DFT results

| compound | symmetry | theory | bulk modulus [GPa] |
|---|---|---|---|
| tetragonal Ti2AgAl8 | No. 123 | SevenNet-0 (machine-learned potential) | 84 |
| monoclinic Cs2KRbO4Cl2 | No. 8 | MACE-MPA-0 (machine-learned potential) | 15 |
| cubic La2AgSi | No. 225 | MACE-MPA-0 (machine-learned potential) | 53 |
| cubic ScCu4Ga | No. 216 | GGA-PBEsol | 135 |
| rhombohedral BeCd2ZnSe4 | No. 160 | GGA-PBEsol | 58 |
| orthorhombic Ta2CSi | No. 31 | MACE-MPA-0 (machine-learned potential) | 204 |
| LaNiSiN | P4/nmm | PET-OMAD-S (machine-learned potential) | 127 |
| orthorhombic Sc9Hf2Zr | No. 71 | GGA-PBEsol | 66 |
| orthorhombic Al4P2AsSb | No. 25 | GFN1-xTB (tight binding) | 70 |
| monoclinic Fe2Pt2Al | No. 12 | GGA-PBEsol | 204 |
| monoclinic TiSn3S6Se2 | No. 12 | GGA-PBEsol | 39 |
| trigonal In2GaSb2As | No. 156 | PET-OMAD-S (machine-learned potential) | 45 |
| rhombohedral MgHf2C | No. 166 | GGA-PBEsol | 101 |
| trigonal Ba3Hg2Cd2As4 | No. 164 | MACE-MPA-0 (machine-learned potential) | 38 |
| CuAl3 | Pm-3n | r²SCAN | 101 |
| rhombohedral SrAg4P2 | No. 166 | PET-MAD-S 1.6 (machine-learned potential) | 64 |